DFT results

At the r²SCAN level, lutetium pyrosilicate (Lu2Si2O7) in P21/c shows a mean on site force constant (Lu) of 258 N/m, a mean on site force constant (Si) of 731 N/m and a mean on site force constant (O) of 310 N/m.
According to r²SCAN+rVV10, Ba2GeTe5 in Cm has a mean on site force constant (Ba) of 38 N/m, a mean on site force constant (Ge) of 152 N/m and a mean on site force constant (Te) of 75 N/m.
According to r²SCAN, ordered Ga0.125Al0.875N in Cm has a mean on site force constant (Ga) of 320 N/m, a mean on site force constant (Al) of 350 N/m and a mean on site force constant (N) of 343 N/m.
At the r²SCAN+rVV10 level, Cs2Sr2BiSb in P4mm shows a mean on site force constant (Cs) of 16 N/m, a mean on site force constant (Sr) of 63 N/m, a mean on site force constant (Bi) of 54 N/m and a mean on site force constant (Sb) of 57 N/m.